DFT results

With HSE06 on r²SCAN geometries, we obtain for an O atom (bonded to 2 In and 1 Zn; 2.77 Å from the defect) at interstitial H (charge -1; as H on metal; nearest metals Zn at 1.6 Å, In at 2.0 Å, In at 3.3 Å, In at 3.3 Å and Zn at 3.4 Å) in amorphous multicomponent oxide with In, Ga and Zn cations in a mole ratio of 5:1:6 (remark: such values missed their lab check; a learned potential made the glass; usually not the lowest form at this charge) a ¹⁷O QCC (C_Q) of -4.76 MHz. With r²SCAN on r²SCAN+rVV10 geometries, we obtain for a surface Y atom (bonded to 5 O, and to O of the adsorbate; 1.5 Å below the adsorbate-free surface's top heavy atom) beside reacted acetylacetone (enol) (split into C5H7O2 (on Y) and H (on O)) on hydroxylated bixbyite Y<sub>2</sub>O<sub>3</sub>(111) surface with 3.1 bridging OH groups per nm² (θ = 0.52 nm⁻²) (remark: other products may be lower) a Bader atomic charge q(Y) in the electronic ground state of 2.22 e and a QTAIM charge of Y in the presence of the core hole, including the hole's charge of 2.52 e. With DD-PBE0 on HSE06 geometries, we obtain for the Zn<sub>Al</sub>–Be<sub>Al</sub> complex in wurtzite AlN (No. 186) (charge +1, spin 3/2, about Cs symmetry, nucleus: Al with 4 N at 1.87 to 1.90 Å, 1.89 Å from the atom with the most spin, mean of 2 alike) (remark: a lower, rearranged state exists; a state with opposed spins is lower; the ground state is unsure) a ²⁷Al nuclear quadrupole coupling constant (NQCC) of 4.82 MHz and a spin density integrated over the atom's Voronoi cell of -0.002 electrons. With r²SCAN ΔSCF on r²SCAN+rVV10 geometries, we obtain for a surface Si atom (bonded to 4 Ti and Si, and to Zr of the adsorbate; 0.1 Å below the adsorbate-free surface's top heavy atom) beside intact adsorbed ZrCp(NMe2)3 on bare C54-phase TiSi<sub>2</sub>(001) (θ = 0.64 nm⁻²) (remark: its lab check passed, but had no case like this; the thin slab distorts; the surface is metastable, as it has a lower form; at best metastable, as a reacted form is lower) a Si 2p3/2 BE (vs. E<sub>F</sub>, one-point calibration to experiment) of 98.84 eV, a ΔE<sub>B</sub>(Si 2p3/2) relative to the substrate line of -0.13 eV, a Si 2p3/2 XPS shift due to initial-state effects, measured from the substrate's own peak of -0.05 eV and a Si 2p3/2 final-state shift vs. the substrate line of -0.08 eV.